{"formula": "Si dangling bond (backed by two Si and one O) with added CH3 near the interface of HfO2/SiO2 on Si(001)", "case": "0.5 Å into the Si from interface 4, the lower (001) face of Si against SiO2", "xc": "r²SCAN", "remark": "one site in one model; the site was built around H, so may be tight; a lower structure may be missing; its depth differs with its charge; not checked against measurements", "passivation reaction energy (negative if exothermic) exchanging atoms with graphite and H2 molecules (Fermi level at mid-gap of Si) [eV]": -2.31, "reaction energy ΔE of defect + CH4 → passivated defect + 1/2 H2 (Fermi level at Si midgap, negative when exothermic) [eV]": -1.07}
{"formula": "Si dangling bond (backed by two Si and one O) with added CH3 near the interface of SiO2 on Si0.75Ge0.25(001) strained to Si", "case": "0.8 Å into the Si0.75Ge0.25 from interface 2", "xc": "r²SCAN", "remark": "one site in one model; the site was built around H, so may be tight; a lower structure may be missing; its depth differs with its charge; not checked against measurements", "passivation reaction energy (negative if exothermic) exchanging atoms with graphite and H2 molecules (Fermi level at mid-gap of Si0.75Ge0.25) [eV]": -0.73, "reaction energy of passivation by CH4 with 1/2 H2 released (negative if exothermic), EF at mid-gap of Si0.75Ge0.25 [eV]": 0.51}
{"formula": "near-interface Si dangling bond (O3 backbonds) + CH3, SiO2 on polar 4H-SiC", "case": "4.6 Å into the amorphous SiO2 from interface 1, the Si face, (0001), of 4H-SiC against SiO2", "xc": "HSE", "remark": "one site in one model; the site was built around H, so may be tight; a lower structure may be missing; not checked against measurements", "passivation reaction energy (negative if exothermic) exchanging atoms with graphite and H2 molecules (Fermi level at mid-gap of 4H-SiC) [eV]": -2.30, "passivation energy ΔE_pass with CH4 as precursor and 1/2 H2 as by-product (negative = exothermic), EF at midgap of 4H-SiC [eV]": -0.93}
{"formula": "interface between SiO2 and Si(001) in model 3", "case": "Si dangling bond (backed by three Si, a centre of the Pb family) with added CH3 near the interface, 0.9 Å into the Si from interface 1", "xc": "HISS", "remark": "one site in one model; the site was built around H, so may be tight; a lower structure may be missing; its depth differs with its charge; not checked against measurements", "passivation reaction energy (negative if exothermic) exchanging atoms with graphite and H2 molecules (Fermi level at mid-gap of Si) [eV]": -1.99, "reaction energy ΔE of defect + CH4 → passivated defect + 1/2 H2 (Fermi level at Si midgap, negative when exothermic) [eV]": -0.53}